Computed values

K2EuCdBiSb in I212121 was studied in PBEsol, where its electronic DOS in a window of about ±0.4 eV centered on the Fermi energy equals 1.471 states/eV per atom, its spin polarization near the Fermi level equals 96.17 % and its largest on-site spin moment equals 6.812 μB.